Compound, Space group, Case, Functional, Remark, Result
4H-silicon carbide, -, "Au-on-Si substitution, polytype: 4H, defect charge: -2, total spin: 1/2, Si site: hexagonal, approx. defect point group: Cs", r2SCAN on HSE06 geometries, -, net spin on all the Au atoms 0.24 electrons; net spin on all the C atoms 0.68 electrons; net spin on all the Si atoms 0.08 electrons
monoclinic gallium oxide, -, "Au-on-Ga substitution, charge state +1, total spin 1/2, Ga site with CN = 6 (avg. Ga–O 2.00 Å), point group ≈ C1", DD-PBE0 on HSE06 geometries, -, net spin on all the Au atoms 0.40 electrons; net spin on all the Ga atoms 0.00 electrons; net spin on all the O atoms 0.60 electrons
germanium, -, "substitutional Au dopant, experimental lattice parameters, q = 0, S = 1/2, approximately Cs symmetry", PBEsol on HSE06 geometries, sensitive to the k-mesh, net spin on all the Au atoms 0.11 electrons; net spin on all the Ge atoms 0.89 electrons
zinc-blende SiGe, F4̄3m, "Au-on-Si substitution, ordered alloy, q = 0, S = 1/2, near-Cs symmetry", r2SCAN on HSE06 geometries, not the lowest state that a search found; the ground state is unsure; sensitive to the k-mesh, net spin on all the Au atoms 0.16 electrons; net spin on all the Ge atoms 0.56 electrons; net spin on all the Si atoms 0.28 electrons